Calculated properties

InGaZnO4 in a low-density amorphous state at 4.75 g/cm³, O atom (bonded to 2 Ga and 1 Zn; 2.08 Å from the defect) at an O vacancy holding two H (charge +2; as one H on metal and a hydroxyl; the missing O was bonded to 2 In, 1 Ga and 1 Zn; nearest metals Ga at 1.9 Å, In at 2.2 Å, In at 2.6 Å, Zn at 2.6 Å and Zn at 3.5 Å) / LAK on r2SCAN geometries (remark: such values missed their lab check; a learned potential made the glass) / ¹⁷O C_Q: -4.11 MHz